{"compound": "hexagonal Gd2O3", "space_group": "No. 164", "method": "DFT-PBEsol", "E_form [eV per atom]": -3.56, "measured": "Gd2O3 (Ia-3): formation enthalpy -434 kcal/mol (298 K)"}
{"compound": "Ta3NbC4", "space_group": "No. 221", "method": "DFT-r2SCAN", "E_form [eV per atom]": -0.72}
{"compound": "La2Cu2Cd", "space_group": "No. 65", "method": "SevenNet-l3i5 (machine-learned potential)", "E_form [eV per atom]": -0.29}
{"compound": "γ-InSe", "space_group": "R3m", "method": "DFT (LDA)", "remark": "doubtful: it includes the strain energy of another functional's geometry", "E_form [eV per atom]": -0.47, "measured": "formation enthalpy -118 kJ/mol, or -0.6115 eV/atom (rhombohedral, 298 K)"}